Simulation summary

Task: estimate the HSE06 result for monoclinic La₂WO₆ [#14].
Answer: lattice parameter a 5.638 Å, b 6.109 Å, unit-cell edge length c 9.480 Å and β (conventional cell) 121.0 deg

Q: What does HSE06 give for La substituting for Sc (12-fold site) in Sc3AsTe [P21/m] (1 in 18)?
A: The N(E) within ~0.4 eV of E_F is 0.562 states/eV per atom.

Q: What does HSE06 give for the (110) surface of CaLaZnIn [F-43m] (8.0 Å film) (remark: doubtful)?
A: The N(E) within ~0.2 eV of E_F is 0.438 states/eV per atom.

Q: What does PBEsol give for a (100) slab of tetragonal NbRuNiAl [#119] (8.0 Å film)?
A: The N(E) within ~0.2 eV of E_F is 0.854 states/eV per atom.

Q: What does r2SCAN+SOC give for the Sb_Ge defect in orthorhombic YGe [#62] (1 in 16)?
A: The N(E) within ~0.4 eV of E_F is 0.439 states/eV per atom.

Task: estimate the LDA result for tetragonal V₂MnMo [#123].
Answer: N(E) within ~0.4 eV of E_F 0.641 states/eV per atom

Task: estimate the HSE06+D3 result for triclinic AgGaP₂Se₅S [#1].
Answer: density 4.689 g/cm^3, ⟨d_NN⟩ 2.253 Å, lattice parameter a 6.287 Å, b 6.305 Å, unit-cell edge length c 7.134 Å and mean shortest distance from S to any other atom 2.020 Å

Task: estimate the r2SCAN result for a (10-10) slab of hexagonal Al₅Si [#189] (12.7 Å film).
Answer: surface energy σ 1.0 J m⁻²

Task: estimate the HSE06+D3(BJ) result for the Si_Al defect (site 2 of 3) in hexagonal ordered In₀.₂₅Al₀.₇₅Te [#186] (1 in 18) (remark: doubtful).
Answer: calculated widest DOS gap near the Fermi level E_F 0.853 eV, net spin magnetic moment per cell 0.500 μ_B and largest atomic spin magnetic moment 0.046 μ_B

Task: estimate the r2SCAN+D3(BJ)-ATM+SOC result for a (100) slab of tetragonal SrB₂C₂ [#127] (5.4 Å film).
Answer: electron affinity χ 2.6 eV

Experimentally, In4Sn3O12 (R-3) has an optical gap of 3.5 eV (rough estimate from transmission spectrum, degenerate n-type sputtered film, optical transmission).
Task: estimate the HISS result for the Mg_In defect (site 3 of 4) in triclinic In₄Sn₃O₁₂ [#1] (1 in 8).
Answer: calculated widest DOS gap near the Fermi level E_F 2.917 eV, calculated HOMO-LUMO gap 2.917 eV, net spin magnetic moment per cell 1 μ_B and largest atomic spin magnetic moment 0.816 μ_B

Task: estimate the PBEsol result for a (001) slab of triclinic MnIr₂Ni₆ [#2] (16.2 Å film) (remark: not the ground state).
Answer: N(E) within ~0.2 eV of E_F 1.657 states/eV per atom, electron spin polarization in an energy window around E_F 1.79 % and largest atomic spin magnetic moment 2.596 μ_B

Task: estimate the PBEsol result for the neutral Cd_Te defect (site 3 of 3) in trigonal CdHgSTe [#156] (36-atom cell, from the pure elements).
Answer: energy of formation 2.2 eV

Q: What does r2SCAN give for the Ga_Zn defect in tetragonal Pd₂AgZn [#123] (25% Ga)?
A: The lattice parameter a is 2.939 Å, the unit-cell edge length c is 6.955 Å, the average of the 8 shortest interatomic distances from the doping site is 2.576 Å and the relative change in mean atomic volume is 0.265 %.

Q: What does HSE06 give for a neutral Sc-on-Au antisite in Sc4AuZnGa2 [R-3m] (32-atom cell)?
A: The N(E) within ~0.4 eV of E_F is 0.611 states/eV per atom.

Task: estimate the HSE06 result for rhombohedral Ir₄Ni [#166].
Answer: N(E) within ~0.2 eV of E_F 0.733 states/eV per atom

Q: What does PBEsol give for a (100) film of LaPdGe₂Si (about 11 Å thick (on the ordered crystal's own axes), with Y for the outermost La)?
A: The N(E) within ~0.2 eV of E_F is 0.339 states/eV per atom.

Q: What does LDA give for Cd2Zn3S2Se3 [Imm2]?
A: The calculated widest DOS gap near the Fermi level E_F is 0.714 eV and the calculated HOMO-LUMO gap is 0.714 eV.

Q: What does DD-RSH-CAM give for the Te_Al defect in rhombohedral BiAlO₃ [#161] (1 in 8)?
A: The calculated widest DOS gap near the Fermi level E_F is 1.757 eV, the calculated HOMO-LUMO gap is 1.757 eV, the net spin magnetic moment per cell is 1 μ_B and the largest atomic spin magnetic moment is 0.177 μ_B.

Q: What does r2SCAN+D3(BJ)+SOC give for the neutral V_Zn defect (site 1 of 6) in monoclinic ordered Hg₀.₂₅Zn₀.₇₅S [#6] (32-atom cell)?
A: The calculated widest DOS gap near the Fermi level E_F is 1.619 eV and the calculated HOMO-LUMO gap is 0.000 eV.

Task: estimate the r2SCAN result for H4FeO2Br2 [C2/m].
Answer: largest atomic spin magnetic moment 3.493 μ_B

Q: What does r2SCAN give for the neutral B_C defect in tetragonal LaCoBC [#129] (32-atom cell)?
A: The N(E) within ~0.4 eV of E_F is 0.677 states/eV per atom, the net spin magnetic moment per cell is 0.000 μ_B and the largest atomic spin magnetic moment is 0.000 μ_B.

Q: What does r2SCAN give for tetragonal Cs₂TiClBr₅ [#107]?
A: The calculated smallest direct gap is 1.827 eV.

Task: estimate the HSE06 result for the (101) surface of ThCl4 [I41/a] (11.5 Å film).
Answer: calculated smallest direct gap 5.608 eV